First-principles data

Calculations on the reaction O-H* + SiCl4 → O-SiCl3* + HCl on OH-terminated amorphous HfO2 (6.7 OH nm⁻²) (surface cell area 1.19 nm², p = 10 Pa) with transition-state theory on HSE06-D3(BJ)//r2SCAN+rVV10 (remark: not checked against measurements; one patch of a glass that a learned potential made) yield an Ea for desorption of the gaseous product (Arrhenius, 250 °C) of 0.27 eV and a log10 k_des (k_des in s⁻¹) for the gaseous product at 250 °C of 12.3. Calculations on Mo(CO)6 adsorbed on a full inhibitor layer of benzaldehyde (bound by benzaldehyde → benzaldehyde*; 2.2 per nm²), less one molecule per cell, on clean TiN(100) (slab cell with a surface area of 1.78 nm²) with transition-state theory on r2SCAN+rVV10 (remark: not checked against measurements; its electronic state is in doubt; with estimated vibrations) yield an activation energy of non-dissociative desorption at 250 °C (Arrhenius) of 1.26 eV, a log10 of the prefactor of molecular desorption in s⁻¹ at 250 °C of 18.9, a log10 of the molecular desorption rate constant in s⁻¹ at 150 °C of 3.9, a log10 of the molecular desorption rate constant in s⁻¹ at 250 °C of 6.8 and a log10 of the molecular desorption rate constant in s⁻¹ at 350 °C of 8.7. With transition-state theory on r2SCAN+rVV10, we obtain for the reaction O-H* + Ru(PhEt)(Et-chd) → O-Ru(PhEt)(Et-chd·H)* (Ru(PhEt)(Et-chd) = (1-ethyl-1,4-cyclohexadiene)(ethylbenzene)ruthenium) at a full inhibitor layer of trimethoxy(propyl)silane (bound by Si(nPr)(OMe)3 + H* → SiC5H13O2* + CH4O; 2.8 per nm²) on OH-terminated amorphous SiO2 (4.1 OH nm⁻²) (surface cell area 1.45 nm², p = 10 Pa) (remark: not checked against measurements; a structure isn't fully relaxed; from a constrained structure, not a true saddle; one patch of a glass that a learned potential made; the slab has a lower form; with estimated vibrations) a common logarithm of the forward reaction rate coefficient (per second, from the adsorbed state) at 250 °C of -46.4. With optB88-vdW//r2SCAN+rVV10, we obtain for the reaction [C4H9S]* + HfCl4 → Cl* + [C4H9S]HfCl3 at a full inhibitor layer of butanethiol (bound by BuSH → C4H9S* + ½ H2; 6.1 per nm²) on W (110), bare (slab cell with a surface area of 1.48 nm²) (remark: not checked against measurements; the top may be a constrained point on the way into the layer) an ETS relative to the separated reactants of 3.80 eV.